Relaxed structures from a DFT study of W at the coincidence interface of Cu(111) with Ti(0001)

They can include metastable forms and reference structures, such as a clean host or a free molecule. Learned potentials proposed many of the starting structures, and made any amorphous part.

A periodic cell (Cu83Ti36W), relaxed in r2SCAN with the first 21 atoms held:
120
Lattice="7.5846 4.379 0 -7.5846 4.379 0 0 0 23.9018" pbc="T T T"
Ti -0.795 1.485 19.975
Ti -3.324 2.944 19.976
Ti 1.733 2.944 19.976
Ti -5.852 4.404 19.991
Ti -0.795 4.404 19.991
Ti 4.261 4.404 19.991
Ti -3.324 5.864 19.975
Ti 1.733 5.864 19.975
Ti -0.795 7.323 19.976
Cu -2.06 2.221 22.222
Cu 0.474 2.211 22.222
Cu 2.997 2.221 22.222
Cu -3.33 4.401 22.222
Cu 1.727 4.401 22.222
Cu 6.783 4.401 22.222
Cu -2.054 6.59 22.222
Cu 0.469 6.6 22.222
Cu 3.002 6.59 22.222
Cu -5.852 4.404 22.43
Cu -0.795 4.404 22.43
Cu 4.261 4.404 22.43
Cu -0.802 1.496 0.442
Cu -3.331 5.873 0.443
Cu 1.725 5.875 0.441
Cu 1.725 1.514 0.481
Cu -4.576 3.675 0.484
Cu -2.083 3.676 0.484
Cu 0.479 3.674 0.486
Cu 2.973 3.676 0.483
Cu 5.535 3.675 0.484
Cu -0.801 5.894 0.482
Cu 4.253 5.892 0.483
Cu 0.444 8.055 0.484
Cu 0.454 0.774 2.53
Cu -3.335 2.962 2.549
Cu -0.809 2.959 2.531
Cu 4.247 2.96 2.53
Cu -4.6 5.154 2.528
Cu -2.073 5.155 2.53
Cu 0.457 5.153 2.529
Cu 2.978 5.154 2.53
Cu 5.514 5.154 2.53
Cu -0.81 7.343 2.549
Cu 1.721 7.34 2.529
Cu 1.72 2.962 2.55
Cu -2.075 2.239 4.602
Cu 0.448 2.24 4.597
Cu 2.979 2.238 4.601
Cu -5.87 4.432 4.593
Cu -3.342 4.436 4.591
Cu -0.812 4.43 4.593
Cu 1.711 4.432 4.6
Cu 4.241 4.434 4.588
Cu 6.771 4.436 4.597
Cu -2.081 6.622 4.6
Cu 0.45 6.62 4.593
Cu 2.976 6.621 4.598
Cu -0.816 1.522 6.673
Cu 1.703 1.521 6.664
Cu -4.611 3.719 6.652
Cu -2.084 3.71 6.65
Cu 0.445 3.706 6.665
Cu 2.976 3.705 6.65
Cu 5.503 3.722 6.651
Cu -3.349 5.901 6.669
Cu -0.823 5.897 6.653
Cu 1.706 5.895 6.658
Cu 4.233 5.9 6.657
Cu 0.446 8.09 6.655
Cu -3.365 2.999 8.706
Cu -0.819 2.998 8.734
Cu 1.708 2.993 8.731
Cu 4.267 3.002 8.715
Cu -4.633 5.198 8.725
Cu -2.094 5.153 8.723
Cu 0.418 5.186 8.718
Cu 2.966 5.153 8.71
Cu 5.48 5.202 8.728
Cu -0.826 7.364 8.698
Cu 1.722 7.364 8.703
Cu 0.435 0.779 8.753
Cu -2.115 2.379 10.792
Cu 3.063 2.373 10.785
Cu -5.86 4.375 10.849
Cu 6.621 4.392 10.788
Cu -3.466 4.471 10.798
Cu 1.616 4.506 10.79
Cu -2.038 6.539 10.785
Cu 3.006 6.557 10.775
Cu 0.465 6.721 10.774
Cu -0.831 4.453 10.905
Cu 4.229 4.466 10.869
W 0.466 2.189 10.976
Ti 2.506 1.452 13.042
Ti 0.113 0.069 13.053
Ti -2.414 1.398 13.072
Ti -4.981 2.932 13.099
Ti 2.64 4.314 13.071
Ti -2.453 4.384 13.076
Ti 0.058 5.847 13.069
Ti -2.467 7.318 13.104
Ti 0.047 2.991 13.288
Ti -3.257 2.915 15.306
Ti -5.847 4.407 15.345
Ti 4.266 4.414 15.346
Ti -3.337 5.823 15.305
Ti 1.731 5.799 15.298
Ti -0.749 7.316 15.312
Ti -0.804 1.413 15.397
Ti 1.814 2.922 15.398
Ti -0.817 4.455 15.384
Ti -5.004 2.943 17.734
Ti 5.105 2.949 17.728
Ti 0.043 2.961 17.734
Ti -2.485 1.466 17.759
Ti -7.507 4.392 17.754
Ti -2.464 4.397 17.752
Ti 2.601 4.404 17.758
Ti -5.007 5.836 17.753
Ti 0.054 5.85 17.752

A periodic cell (Cu83Ti36W), relaxed in r2SCAN with the first 21 atoms held:
120
Lattice="7.5846 4.379 0 -7.5846 4.379 0 0 0 23.9018" pbc="T T T"
Ti -0.795 1.485 19.975
Ti -3.324 2.944 19.976
Ti 1.733 2.944 19.976
Ti -5.852 4.404 19.991
Ti -0.795 4.404 19.991
Ti 4.261 4.404 19.991
Ti -3.324 5.864 19.975
Ti 1.733 5.864 19.975
Ti -0.795 7.323 19.976
Cu -2.06 2.221 22.222
Cu 0.474 2.211 22.222
Cu 2.997 2.221 22.222
Cu -3.33 4.401 22.222
Cu 1.727 4.401 22.222
Cu 6.783 4.401 22.222
Cu -2.054 6.59 22.222
Cu 0.469 6.6 22.222
Cu 3.002 6.59 22.222
Cu -5.852 4.404 22.43
Cu -0.795 4.404 22.43
Cu 4.261 4.404 22.43
Cu -0.794 1.487 0.442
Cu -3.322 5.867 0.441
Cu 1.736 5.867 0.442
Cu 1.735 1.506 0.482
Cu -4.569 3.668 0.482
Cu -2.074 3.667 0.484
Cu 0.488 3.668 0.483
Cu 2.981 3.668 0.483
Cu 5.545 3.666 0.482
Cu -0.794 5.886 0.482
Cu 4.265 5.887 0.482
Cu 0.455 8.047 0.483
Cu 0.469 0.761 2.528
Cu -0.791 2.946 2.529
Cu 1.735 2.947 2.546
Cu 4.264 2.948 2.529
Cu -3.321 2.951 2.545
Cu -4.582 5.14 2.528
Cu -2.059 5.14 2.53
Cu 0.474 5.141 2.53
Cu 3 5.14 2.528
Cu 5.529 5.138 2.529
Cu -0.79 7.328 2.546
Cu 1.736 7.325 2.528
Cu -2.056 2.221 4.591
Cu 0.473 2.22 4.597
Cu 3.004 2.221 4.595
Cu -5.846 4.411 4.585
Cu -3.319 4.413 4.598
Cu -0.79 4.411 4.593
Cu 1.74 4.41 4.591
Cu 4.267 4.411 4.599
Cu 6.794 4.413 4.595
Cu -2.053 6.603 4.59
Cu 0.477 6.6 4.599
Cu 3.001 6.6 4.593
Cu -0.796 1.499 6.653
Cu 1.741 1.491 6.652
Cu -4.582 3.686 6.652
Cu -2.055 3.683 6.654
Cu 0.481 3.682 6.654
Cu 3.008 3.676 6.661
Cu 5.539 3.69 6.661
Cu -3.308 5.88 6.652
Cu -0.787 5.878 6.654
Cu 1.742 5.864 6.654
Cu 4.261 5.875 6.661
Cu 0.48 8.064 6.653
Cu 0.459 0.764 8.704
Cu 1.747 2.947 8.722
Cu -3.324 2.959 8.723
Cu -0.779 2.97 8.712
Cu 4.3 2.966 8.728
Cu -2.042 5.133 8.711
Cu 0.463 5.146 8.713
Cu 3.001 5.115 8.727
Cu -4.571 5.163 8.704
Cu 5.509 5.167 8.727
Cu -0.778 7.343 8.723
Cu 1.754 7.32 8.707
Cu 0.487 2.186 10.781
Cu -2.012 2.326 10.794
Cu 3.075 2.339 10.823
Cu -3.353 4.438 10.783
Cu 1.639 4.403 10.789
Cu 6.668 4.425 10.816
Cu -1.979 6.526 10.79
Cu 3.073 6.491 10.817
Cu 0.515 6.633 10.79
W -5.842 4.416 10.919
Cu -0.786 4.415 10.878
Cu 4.271 4.414 10.872
Ti -5.037 3.021 13.123
Ti 0.025 2.994 13.09
Ti 5.081 2.992 13.087
Ti -7.453 4.386 13.121
Ti -2.425 4.394 13.092
Ti 2.632 4.396 13.088
Ti -5.061 5.8 13.125
Ti 0.014 5.817 13.092
Ti 5.073 5.818 13.088
Ti -0.796 1.487 15.312
Ti -3.32 2.942 15.326
Ti 1.728 2.949 15.327
Ti -3.322 5.864 15.313
Ti 1.731 5.863 15.313
Ti -0.8 7.318 15.326
Ti -0.795 4.403 15.363
Ti 4.262 4.402 15.366
Ti -5.851 4.403 15.461
Ti 0.038 0.024 17.749
Ti -2.478 1.481 17.748
Ti 2.585 1.493 17.75
Ti 0.049 2.94 17.745
Ti -2.481 4.404 17.745
Ti 2.579 4.405 17.747
Ti 0.053 5.862 17.745
Ti -2.481 7.321 17.747
Ti -5.002 2.933 17.751

A periodic cell (Cu83Ti36W), relaxed in r2SCAN with the first 21 atoms held:
120
Lattice="7.5846 4.379 0 -7.5846 4.379 0 0 0 23.9018" pbc="T T T"
Ti -0.795 1.485 19.975
Ti -3.324 2.944 19.976
Ti 1.733 2.944 19.976
Ti -5.852 4.404 19.991
Ti -0.795 4.404 19.991
Ti 4.261 4.404 19.991
Ti -3.324 5.864 19.975
Ti 1.733 5.864 19.975
Ti -0.795 7.323 19.976
Cu -2.06 2.221 22.222
Cu 0.474 2.211 22.222
Cu 2.997 2.221 22.222
Cu -3.33 4.401 22.222
Cu 1.727 4.401 22.222
Cu 6.783 4.401 22.222
Cu -2.054 6.59 22.222
Cu 0.469 6.6 22.222
Cu 3.002 6.59 22.222
Cu -5.852 4.404 22.43
Cu -0.795 4.404 22.43
Cu 4.261 4.404 22.43
Cu -0.791 1.487 0.441
Cu -3.323 5.866 0.44
Cu 1.735 5.863 0.44
Cu 1.736 1.504 0.483
Cu -4.569 3.666 0.483
Cu -2.073 3.666 0.484
Cu 0.486 3.666 0.483
Cu 2.983 3.667 0.484
Cu 5.543 3.666 0.483
Cu -0.792 5.884 0.482
Cu 4.263 5.883 0.484
Cu 0.454 8.046 0.484
Cu 0.471 0.756 2.532
Cu -0.792 2.944 2.533
Cu 1.736 2.946 2.541
Cu 4.265 2.944 2.531
Cu -4.583 5.136 2.532
Cu -2.063 5.14 2.524
Cu 0.472 5.137 2.531
Cu 2.999 5.136 2.532
Cu 5.536 5.14 2.525
Cu -0.792 7.325 2.549
Cu 1.737 7.316 2.524
Cu -3.321 2.946 2.55
Cu -2.048 2.218 4.603
Cu 0.474 2.215 4.591
Cu 3.004 2.217 4.591
Cu -5.845 4.392 4.585
Cu -3.321 4.411 4.602
Cu -0.802 4.413 4.585
Cu 1.737 4.408 4.591
Cu 4.279 4.413 4.584
Cu 6.799 4.41 4.602
Cu -2.059 6.599 4.601
Cu 0.475 6.592 4.602
Cu 3.001 6.59 4.601
Cu 1.741 1.468 6.636
Cu 0.459 3.688 6.636
Cu 3.021 3.688 6.636
Cu -0.783 1.49 6.672
Cu -4.578 3.668 6.659
Cu -2.06 3.681 6.66
Cu 5.543 3.686 6.661
Cu -3.32 5.871 6.671
Cu -0.801 5.872 6.66
Cu 1.739 5.862 6.671
Cu 4.275 5.872 6.66
Cu 0.479 8.043 6.661
Cu 0.459 0.708 8.738
Cu -3.315 2.946 8.734
W 1.741 2.947 8.743
Cu -0.807 2.954 8.736
Cu 4.32 2.954 8.738
Cu -4.575 5.115 8.733
Cu -2.056 5.116 8.733
Cu 0.443 5.179 8.736
Cu 3.02 5.15 8.736
Cu 5.516 5.152 8.735
Cu -0.788 7.327 8.726
Cu 1.762 7.332 8.734
Cu 0.505 2.099 10.842
Cu -2.007 2.307 10.821
Cu 3.095 2.3 10.843
Cu -3.414 4.402 10.816
Cu 1.623 4.448 10.839
Cu 6.675 4.396 10.816
Cu -1.976 6.498 10.817
Cu 3.063 6.515 10.82
Cu 0.527 6.711 10.817
Cu -5.834 4.413 10.891
Cu -0.788 4.396 10.891
Cu 4.259 4.411 10.892
Ti -2.491 1.44 13.1
Ti -5.046 2.977 13.1
Ti 0.019 3.002 13.11
Ti 5.08 2.987 13.101
Ti -7.491 4.403 13.102
Ti -2.436 4.419 13.101
Ti 2.637 4.401 13.11
Ti -5.045 5.815 13.11
Ti 0.02 5.828 13.099
Ti -0.791 1.488 15.323
Ti -3.326 2.944 15.315
Ti 1.731 2.945 15.323
Ti -3.329 5.871 15.323
Ti 1.727 5.861 15.322
Ti -0.798 7.323 15.324
Ti -5.853 4.401 15.372
Ti -0.8 4.409 15.372
Ti 4.266 4.407 15.372
Ti -2.484 1.479 17.749
Ti -5.008 2.95 17.748
Ti 5.104 2.95 17.75
Ti -7.529 4.401 17.749
Ti -2.473 4.401 17.749
Ti 0.044 5.858 17.75
Ti 0.047 2.952 17.751
Ti 2.585 4.401 17.751
Ti -5.014 5.857 17.751

A periodic cell (Cu83Ti36W), relaxed in r2SCAN with the first 21 atoms held:
120
Lattice="7.5846 4.379 0 -7.5846 4.379 0 0 0 23.9018" pbc="T T T"
Ti -0.795 1.485 19.975
Ti -3.324 2.944 19.976
Ti 1.733 2.944 19.976
Ti -5.852 4.404 19.991
Ti -0.795 4.404 19.991
Ti 4.261 4.404 19.991
Ti -3.324 5.864 19.975
Ti 1.733 5.864 19.975
Ti -0.795 7.323 19.976
Cu -2.06 2.221 22.222
Cu 0.474 2.211 22.222
Cu 2.997 2.221 22.222
Cu -3.33 4.401 22.222
Cu 1.727 4.401 22.222
Cu 6.783 4.401 22.222
Cu -2.054 6.59 22.222
Cu 0.469 6.6 22.222
Cu 3.002 6.59 22.222
Cu -5.852 4.404 22.43
Cu -0.795 4.404 22.43
Cu 4.261 4.404 22.43
Cu -0.8 1.489 0.44
Cu -3.328 5.868 0.441
Cu 1.728 5.867 0.441
Cu 1.727 1.51 0.48
Cu -4.574 3.669 0.483
Cu -2.082 3.671 0.482
Cu 0.483 3.67 0.482
Cu 2.975 3.67 0.482
Cu 5.539 3.67 0.483
Cu -0.8 5.886 0.48
Cu 4.259 5.889 0.48
Cu 0.447 8.049 0.482
Cu 0.457 0.762 2.528
Cu -0.803 2.949 2.52
Cu 4.252 2.949 2.53
Cu -3.333 2.954 2.549
Cu 1.725 2.953 2.549
Cu -4.6 5.145 2.524
Cu -2.072 5.143 2.529
Cu 0.463 5.143 2.53
Cu 2.992 5.146 2.522
Cu 5.519 5.142 2.53
Cu -0.805 7.325 2.542
Cu 1.723 7.329 2.529
Cu -2.07 2.226 4.588
Cu 0.455 2.225 4.586
Cu 2.983 2.227 4.601
Cu -5.868 4.417 4.595
Cu -3.346 4.426 4.588
Cu -0.807 4.415 4.583
Cu 1.733 4.425 4.587
Cu 4.254 4.418 4.593
Cu 6.778 4.404 4.586
Cu -2.075 6.601 4.6
Cu 0.459 6.599 4.599
Cu 2.986 6.607 4.598
Cu -0.812 1.477 6.637
Cu -2.086 3.697 6.635
Cu 0.473 3.701 6.633
Cu 1.708 1.501 6.66
Cu -4.61 3.699 6.657
Cu 2.994 3.692 6.657
Cu 5.509 3.683 6.657
Cu -3.35 5.884 6.669
Cu -0.816 5.877 6.66
Cu 1.726 5.885 6.665
Cu 4.244 5.883 6.658
Cu 0.454 8.053 6.658
Cu 0.461 0.719 8.736
Cu -3.378 2.966 8.724
W -0.794 2.957 8.74
Cu 1.754 2.964 8.727
Cu 4.26 2.967 8.739
Cu 2.967 5.123 8.733
Cu 5.463 5.141 8.732
Cu -4.625 5.167 8.734
Cu -2.102 5.159 8.733
Cu 0.445 5.202 8.73
Cu 1.73 7.345 8.732
Cu -0.818 7.351 8.73
Cu 0.517 2.126 10.831
Cu -2.112 2.343 10.842
Cu 3.031 2.338 10.831
Cu -3.454 4.437 10.816
Cu 1.591 4.422 10.821
Cu 6.651 4.446 10.82
Cu -2.026 6.529 10.804
Cu 2.997 6.514 10.798
Cu 0.483 6.725 10.827
Cu -5.863 4.415 10.891
Cu -0.828 4.433 10.903
Cu 4.234 4.428 10.897
Ti -2.476 1.43 13.141
Ti -4.998 2.982 13.09
Ti 0.05 2.994 13.098
Ti 5.108 2.979 13.094
Ti -7.47 4.398 13.101
Ti -2.419 4.393 13.096
Ti 2.638 4.395 13.098
Ti -5.016 5.818 13.116
Ti 0.046 5.826 13.128
Ti -0.762 1.487 15.328
Ti -3.32 2.947 15.327
Ti 1.74 2.947 15.33
Ti -3.299 5.863 15.319
Ti 1.763 5.863 15.322
Ti -0.793 7.333 15.325
Ti -5.838 4.385 15.367
Ti -0.789 4.388 15.369
Ti 4.273 4.385 15.373
Ti -2.477 1.473 17.747
Ti -5.006 5.851 17.746
Ti 0.052 5.853 17.747
Ti -5.005 2.949 17.751
Ti 5.106 2.948 17.751
Ti 0.051 2.951 17.753
Ti -7.518 4.402 17.75
Ti -2.463 4.402 17.751
Ti 2.595 4.402 17.75

A periodic cell (Cu84Ti36W), relaxed in r2SCAN with the first 21 atoms held:
121
Lattice="7.5846 4.379 0 -7.5846 4.379 0 0 0 23.9018" pbc="T T T"
Ti -0.795 1.485 19.975
Ti -3.324 2.944 19.976
Ti 1.733 2.944 19.976
Ti -5.852 4.404 19.991
Ti -0.795 4.404 19.991
Ti 4.261 4.404 19.991
Ti -3.324 5.864 19.975
Ti 1.733 5.864 19.975
Ti -0.795 7.323 19.976
Cu -2.06 2.221 22.222
Cu 0.474 2.211 22.222
Cu 2.997 2.221 22.222
Cu -3.33 4.401 22.222
Cu 1.727 4.401 22.222
Cu 6.783 4.401 22.222
Cu -2.054 6.59 22.222
Cu 0.469 6.6 22.222
Cu 3.002 6.59 22.222
Cu -5.852 4.404 22.43
Cu -0.795 4.404 22.43
Cu 4.261 4.404 22.43
Cu -0.807 1.498 0.428
Cu -3.334 5.875 0.428
Cu 1.72 5.878 0.426
Cu 1.722 1.517 0.469
Cu -4.58 3.677 0.469
Cu -2.086 3.677 0.467
Cu 0.478 3.676 0.476
Cu 2.969 3.676 0.47
Cu 5.534 3.675 0.469
Cu -0.802 5.895 0.468
Cu 4.248 5.895 0.467
Cu 0.44 8.059 0.47
Cu 0.443 0.785 2.506
Cu -3.343 2.967 2.515
Cu -0.813 2.964 2.507
Cu 1.715 2.964 2.532
Cu 4.242 2.959 2.503
Cu -4.606 5.159 2.508
Cu -2.075 5.155 2.501
Cu 0.455 5.158 2.511
Cu 2.968 5.155 2.499
Cu 5.503 5.156 2.5
Cu -0.816 7.346 2.521
Cu 1.711 7.348 2.5
Cu -3.344 4.44 4.548
Cu 4.223 4.426 4.542
Cu 2.963 6.626 4.541
Cu -2.085 2.245 4.551
Cu 2.971 2.243 4.578
Cu 0.442 2.252 4.58
Cu -5.89 4.447 4.556
Cu -0.807 4.435 4.562
Cu 1.706 4.433 4.577
Cu 6.754 4.443 4.553
Cu -2.085 6.615 4.557
Cu 0.442 6.633 4.558
Cu -0.821 1.526 6.615
Cu -4.626 3.733 6.565
Cu -2.07 3.718 6.581
Cu 2.96 3.707 6.635
Cu 5.478 3.698 6.582
Cu -3.351 5.907 6.623
Cu -0.813 5.908 6.617
Cu 1.687 5.909 6.599
Cu 4.219 5.891 6.566
Cu 0.41 8.113 6.608
Cu 1.692 1.53 6.65
Cu 0.443 3.727 6.665
Cu -3.357 2.992 8.529
Cu -2.081 5.166 8.632
Cu 2.906 5.211 8.63
Cu 5.471 5.152 8.59
Cu 1.68 7.413 8.581
Cu -0.824 2.938 8.675
Cu 1.692 3.017 8.731
Cu 4.217 3.035 8.711
Cu -4.583 5.22 8.677
Cu -0.88 7.368 8.675
Cu 0.455 0.773 8.762
Cu 0.386 5.215 8.774
Cu -2.335 2.066 10.596
Cu 2.915 6.845 10.564
Cu -3.148 4.285 10.654
Cu 5.772 4.024 10.811
Cu -0.688 3.765 10.948
Cu 3.554 4.581 10.874
Cu -5.414 4.884 10.922
Cu -1.384 5.972 10.864
W 0.488 7.553 10.924
Cu -3.654 6.594 10.983
Cu -0.135 1.367 11.059
Cu 1.676 2.88 11.134
Cu 1.235 5.178 11.059
Ti -2.42 1.435 13.026
Ti 2.54 7.258 13.024
Ti -2.446 4.409 13.071
Ti -2.383 7.318 13.136
Ti 0.087 2.95 13.231
Ti -7.481 4.335 13.234
Ti 2.607 4.334 13.205
Ti -4.977 5.829 13.215
Ti 0.019 5.889 13.183
Ti -3.304 2.909 15.278
Ti -0.8 1.469 15.38
Ti 1.747 2.906 15.435
Ti -5.784 4.349 15.408
Ti -0.797 4.393 15.39
Ti 4.322 4.399 15.351
Ti -3.275 5.867 15.363
Ti 1.745 5.867 15.374
Ti -0.794 7.292 15.475
Ti -2.476 1.464 17.743
Ti -2.461 4.394 17.743
Ti -5 2.942 17.752
Ti 0.043 2.951 17.778
Ti 5.09 2.956 17.768
Ti -7.495 4.413 17.756
Ti 2.612 4.401 17.765
Ti -4.999 5.832 17.778
Ti 0.059 5.827 17.768

A periodic cell (Cu84Ti36), relaxed in r2SCAN with the first 21 atoms held:
120
Lattice="7.5846 4.379 0 -7.5846 4.379 0 0 0 23.9018" pbc="T T T"
Ti -0.795 1.485 19.975
Ti -3.324 2.944 19.976
Ti 1.733 2.944 19.976
Ti -5.852 4.404 19.991
Ti -0.795 4.404 19.991
Ti 4.261 4.404 19.991
Ti -3.324 5.864 19.975
Ti 1.733 5.864 19.975
Ti -0.795 7.323 19.976
Cu -2.06 2.221 22.222
Cu 0.474 2.211 22.222
Cu 2.997 2.221 22.222
Cu -3.33 4.401 22.222
Cu 1.727 4.401 22.222
Cu 6.783 4.401 22.222
Cu -2.054 6.59 22.222
Cu 0.469 6.6 22.222
Cu 3.002 6.59 22.222
Cu -5.852 4.404 22.43
Cu -0.795 4.404 22.43
Cu 4.261 4.404 22.43
Cu -0.785 1.502 0.443
Cu -3.312 5.88 0.444
Cu 1.744 5.88 0.442
Cu 1.744 1.518 0.482
Cu -4.56 3.681 0.484
Cu -2.066 3.681 0.488
Cu 0.497 3.68 0.484
Cu 2.991 3.68 0.487
Cu 5.552 3.68 0.486
Cu -0.784 5.898 0.483
Cu 4.273 5.898 0.48
Cu 0.461 8.059 0.486
Cu 0.483 0.784 2.53
Cu -3.305 2.972 2.549
Cu -0.776 2.971 2.534
Cu 1.752 2.97 2.549
Cu 4.279 2.969 2.536
Cu -4.567 5.163 2.53
Cu -2.042 5.165 2.534
Cu 0.489 5.163 2.532
Cu 3.013 5.163 2.529
Cu 5.543 5.165 2.532
Cu 1.75 7.349 2.529
Cu -0.779 7.352 2.553
Cu 3.024 2.25 4.605
Cu -2.03 2.258 4.603
Cu 0.496 2.253 4.599
Cu -5.827 4.446 4.589
Cu -3.294 4.449 4.597
Cu -0.766 4.446 4.601
Cu 1.763 4.442 4.594
Cu 4.288 4.444 4.598
Cu 6.812 4.45 4.601
Cu -2.034 6.633 4.609
Cu 0.495 6.635 4.601
Cu 3.022 6.634 4.591
Cu -4.553 3.733 6.638
Cu 1.773 5.898 6.644
Cu 1.764 1.536 6.672
Cu -0.747 1.551 6.664
Cu -2.028 3.738 6.666
Cu 0.515 3.726 6.657
Cu 3.041 3.714 6.664
Cu 5.562 3.734 6.667
Cu -3.291 5.918 6.676
Cu -0.759 5.916 6.671
Cu 4.293 5.923 6.652
Cu 0.504 8.119 6.653
Cu 1.777 7.328 8.647
Cu -3.327 3.026 8.718
Cu 1.799 3.003 8.744
Cu -0.758 3.069 8.715
Cu 3.072 5.139 8.722
Cu -4.589 5.2 8.734
Cu -2.048 5.226 8.749
Cu 0.501 5.178 8.725
Cu 5.601 5.265 8.684
Cu -0.716 7.418 8.705
Cu 0.497 0.809 8.79
Cu 4.365 3.015 8.758
Cu 1.543 1.658 10.846
Cu -0.761 1.98 10.836
Cu -5.288 3.827 10.82
Cu 0.629 6.552 10.754
Cu -1.685 6.863 10.839
Cu 1.128 4.053 10.909
Cu -1.123 4.525 10.907
Cu -3.485 5.324 10.93
Cu 3.362 3.217 10.962
Cu 5.145 4.719 10.951
Cu 2.884 5.749 11.021
Cu -2.934 2.926 11.077
Ti -0.001 8.709 12.59
Ti 0.055 2.895 13.072
Ti 5.031 2.933 13.138
Ti -5.029 5.835 13.129
Ti 0.051 5.795 13.078
Ti 2.552 7.275 13.14
Ti -2.517 1.454 13.182
Ti -2.495 4.399 13.173
Ti 2.553 4.359 13.171
Ti -0.778 7.341 15.237
Ti -0.76 1.393 15.262
Ti -5.951 4.375 15.262
Ti -0.806 4.357 15.341
Ti -3.346 2.947 15.385
Ti 1.713 2.931 15.376
Ti 4.223 4.373 15.402
Ti -3.339 5.836 15.379
Ti 1.728 5.827 15.38
Ti 0.027 2.941 17.745
Ti -7.528 4.387 17.7
Ti -5.027 5.828 17.744
Ti 0.024 5.842 17.737
Ti -2.485 1.466 17.752
Ti -5.025 2.96 17.751
Ti 5.104 2.951 17.753
Ti -2.461 4.396 17.779
Ti 2.588 4.391 17.768

A slab (Cu83Ti36W, net moment 9.8 μB), relaxed in r2SCAN with the first 21 atoms held:
120
Lattice="7.5846 4.379 0 -7.5846 4.379 0 0 0 34.55" pbc="T T F"
Ti -0.796 1.485 13.37
Ti -3.325 2.944 13.371
Ti 1.732 2.944 13.371
Ti -5.853 4.404 13.387
Ti -0.796 4.404 13.387
Ti 4.26 4.404 13.387
Ti -3.324 5.863 13.37
Ti 1.732 5.863 13.37
Ti -0.796 7.323 13.371
Cu -2.06 2.221 15.617
Cu 0.474 2.211 15.617
Cu 2.997 2.221 15.617
Cu -3.33 4.401 15.617
Cu 1.726 4.401 15.617
Cu 6.783 4.401 15.617
Cu -2.054 6.59 15.617
Cu 0.468 6.6 15.617
Cu 3.002 6.59 15.617
Cu -5.853 4.404 15.825
Cu -0.796 4.404 15.825
Cu 4.26 4.404 15.825
Ti 0.043 0.032 6.496
Ti -2.481 1.495 6.496
Ti 2.575 1.495 6.496
Ti -5.009 2.948 6.492
Ti 0.048 2.948 6.492
Ti 5.104 2.948 6.492
Ti -2.486 4.412 6.497
Ti 2.57 4.411 6.497
Ti 0.047 5.874 6.496
Ti -0.795 1.492 8.697
Ti -3.327 2.95 8.697
Ti 1.729 2.949 8.697
Ti -5.852 4.408 8.691
Ti -0.795 4.408 8.691
Ti 4.262 4.408 8.691
Ti -3.324 5.872 8.697
Ti 1.732 5.872 8.697
Ti -0.799 7.329 8.696
Ti -2.491 1.47 11.146
Ti -5.018 2.963 11.146
Ti 0.038 2.963 11.145
Ti 5.094 2.962 11.145
Ti -7.519 4.405 11.146
Ti -2.462 4.405 11.146
Ti 2.594 4.405 11.146
Ti -5.02 5.849 11.146
Ti 0.037 5.849 11.146
Cu -0.793 1.487 17.744
Cu -3.32 5.866 17.743
Cu 1.735 5.865 17.743
Cu 1.734 1.507 17.782
Cu -4.568 3.667 17.784
Cu -2.075 3.668 17.787
Cu 0.488 3.668 17.785
Cu 2.981 3.667 17.786
Cu 5.544 3.668 17.784
Cu -0.793 5.884 17.783
Cu 4.265 5.886 17.782
Cu 0.454 8.047 17.786
Cu 0.469 0.759 19.835
Cu -0.792 2.945 19.832
Cu 4.264 2.945 19.834
Cu -4.587 5.14 19.831
Cu -2.059 5.138 19.836
Cu 0.473 5.138 19.837
Cu 3.002 5.141 19.832
Cu 5.531 5.139 19.837
Cu -0.793 7.322 19.849
Cu 1.736 7.324 19.834
Cu -3.32 2.948 19.855
Cu 1.734 2.948 19.855
Cu -2.053 2.219 21.907
Cu 0.471 2.219 21.905
Cu 2.999 2.222 21.907
Cu -5.85 4.41 21.902
Cu -3.324 4.415 21.901
Cu -0.791 4.407 21.901
Cu 1.743 4.414 21.9
Cu 4.27 4.41 21.903
Cu 6.795 4.404 21.901
Cu -2.057 6.594 21.907
Cu 0.476 6.593 21.907
Cu 3.004 6.6 21.907
Cu -0.789 1.484 23.973
Cu 1.738 1.49 23.972
Cu -4.587 3.685 23.967
Cu -2.06 3.685 23.971
Cu 0.481 3.684 23.969
Cu 3.009 3.686 23.967
Cu 5.533 3.674 23.968
Cu -3.325 5.873 23.969
Cu -0.79 5.869 23.972
Cu 1.746 5.872 23.97
Cu 4.268 5.87 23.975
Cu 0.474 8.051 23.967
Cu 0.496 0.732 26.042
Cu -3.353 2.948 26.044
Cu 1.774 2.948 26.042
Cu 4.267 2.952 26.024
Cu -4.582 5.141 26.032
Cu 3.004 5.141 26.035
Cu 5.511 5.112 26.045
Cu -2.068 5.173 26.042
Cu 0.489 5.173 26.042
Cu -0.789 7.33 26.032
Cu 1.74 7.33 26.024
W -0.789 2.951 26.145
Cu 3.026 2.205 28.086
Cu -5.819 4.4 28.086
Cu -3.317 4.412 28.082
Cu 1.739 4.411 28.082
Cu 4.241 4.4 28.088
Cu 6.797 4.411 28.082
Cu -2.05 6.629 28.086
Cu 0.472 6.629 28.087
Cu 2.98 6.583 28.088
Cu -2.082 2.205 28.183
Cu 0.504 2.203 28.181
Cu -0.79 4.446 28.18
